Simulation summary

## hydroxylated α-cristobalite SiO₂(101) (single silanols, 4.9 OH/nm²), C atom (in C9H17HfN2O3; bonded to H and 2 C; C-C 1.34 to 1.49 Å) of the adsorbed product of the step O-Hf(C5H5)(NMe2)2* + O3 → O-Hf(NMe2)2(C5H5O3)* (earlier: HfCp(NMe2)3 binds at O-H and loses NMe2 as HNMe2), adsorbed at an areal density of 0.61/nm²
PBEsol ΔSCF on r2SCAN+rVV10 geometries results
remark: its lab check passed, but had no case like this; the product may have lower forms
C 1s core-electron binding energy (CEBE) from the adsorbate-free substrate's vacuum level on a scale anchored to one measured line: 289.37 eV

## Ru(0001) (clean surface), C atom (in C10H24N3W; bonded to N and 3 C; one of 2 alike) of reacted W(NtBu)2(NMe2)2 (split into C10H24N3W (on Ru) and C2H6N (on Ru)), adsorbed at an areal density of 0.63/nm²
r2SCAN ΔSCF on r2SCAN+rVV10 geometries results
remark: its lab check passed, but had no case like this; other products may be lower
EB(C 1s) (EF = 0, calibrated to one experimental line): 285.91 eV